Simulation summary

[WC] Mg5Zr4 (I4/mmm), (100) surface plane, 9.8 Å film: electron work function = 2.7 eV
[PBEsol] MgPdF4 (Cmmm), (010) surface plane, 6.7 Å film: electron work function = 6.9 eV
[PBEsol] PtPdTe4 (C2/m), (110) surface plane, 4.0 Å film: electron work function = 4.5 eV
[PBEsol] WIr3, (100)-oriented film, about 9 Å thick ({0001} on the underlying hexagonal axes): electron work function = 5.4 eV
[GAM] IrCo5 (Cm), (010) surface plane, 7.6 Å film: electron work function = 4.3 eV
[LDA] Ba2AuP, (110)-oriented film, about 8 Å thick (on the ordered crystal's own axes), with Sb for the outermost P (remark: doubtful): electron work function = 3.3 eV
[LDA] Ti3Ni (Cmcm), (001) surface plane, 6.1 Å film: electron work function = 4.0 eV
[SOGGA] zirconium ditelluride (ZrTe2) (P6_3mc), free-standing 2D crystal, 1 layer (remark: doubtful): electron work function = 4.8 eV
[PBEsol] Ni2Cu (C2/c), (001) surface plane, 6.1 Å film: electron work function = 5.2 eV
[r²SCAN] CrCo2 (Cmcm), (010) surface plane, 12.8 Å film (remark: doubtful): electron work function = 4.9 eV
[PBEsol] HfTi2Se, (110)-oriented film, about 10 Å thick (on the ordered crystal's own axes): electron work function = 3.4 eV
[LDA] SrMgSi (Pnma), (100) surface, 15.5 Å film: electron work function = 4.3 eV
[r²SCAN] Fe10Si (C2/m), (100) surface plane, 14.9 Å film: electron work function = 3.9 eV
[LDA] Mg5LaAg4 (P4/mmm), (110) surface plane, 9.3 Å film: electron work function = 4.0 eV
[r²SCAN] HfNb2Ge, (001)-oriented film, about 8 Å thick (on the ordered crystal's own axes), with Ta for the outermost Nb: electron work function = 4.4 eV
[r²SCAN] TaRh4Al5 (P4/mmm), (110) surface plane, 8.3 Å film: electron work function = 4.7 eV
[vdW-DF2] Nb2CSi (P6_3/mmc), (11-20) surface plane, 8.0 Å film: electron work function = 4.3 eV
[r2SCAN+rVV10] VCr5 (Cmmm), (010) surface, 6.0 Å film: electron work function = 5.0 eV
[LDA] AlAsO4 (Cmmm), (100) surface, 9.0 Å film: electron work function = 7.9 eV
[PBEsol] Sc3NiCu2 (Cmmm), (010) surface plane, 20.2 Å film: electron work function = 3.5 eV
[PBEsol] FeCoNi3 (I4mm), (100) surface plane, 4.9 Å film: electron work function = 4.5 eV
[HISS] Zr6Ru5Pd (Immm), (001) surface plane, 6.9 Å film: electron work function = 4.3 eV
[PBEsol] Hf2TiNi (P4/mmm), (110) surface plane, 8.8 Å film: electron work function = 4.0 eV
[TM] ScPtSn, (10-10)-oriented film, about 8 Å thick, with Cu for the outermost Pt: electron work function = 4.5 eV